According to r²SCAN, rhombohedral SnBiPd (space group R3m, no. 160) (remark: doubtful) has a mean magnitude of the group velocity on the Fermi surface of 8.271 10⁵ m/s.